{"compound": "CPRu2Y", "space_group": "Cmcm, orthorhombic", "method": "optPBE-vdW", "E_form [eV per atom]": -0.7}
{"compound": "Ag7Al6Au", "space_group": "Amm2, orthorhombic", "method": "SevenNet-0 (machine-learned potential)", "E_form [eV per atom]": -0.1}